Calculated properties

crystal	system	method	remark	mean polar displacement of Zr along a [Å]	mean polar displacement of Zr along b [Å]	mean polar displacement of Zr along c [Å]	ionic polarization from formal charges [μC/cm²]
perovskite cell of 8 SrZrO<sub>3</sub> units with 4 of its strontium atoms replaced by barium	single quasirandom supercell optimized at zero stress, Pmm2, pseudocubic axes ordered a ≤ b ≤ c	DFT (LDA)	not checked against measurements; its symmetry isn't settled; includes local shifts around the defects	0.000	0.000	0.000	0.1
Ruddlesden-Popper Ca3Zr2O7	(001) film at -2% biaxial strain, space group Cmc21, the ideal Ruddlesden-Popper cell's axes a ≤ b	r²SCAN+rVV10	not checked against measurements	0.032	0.032	0.000	12.3
Ruddlesden-Popper phase Sr<sub>3</sub>Zr<sub>2</sub>O<sub>7</sub>	sp. gr. Cmc21, zero external stress, indexed on the ideal Ruddlesden-Popper cell, b ≥ a	DFT (LDA)	not checked against measurements	0.020	0.020	0.000	7.0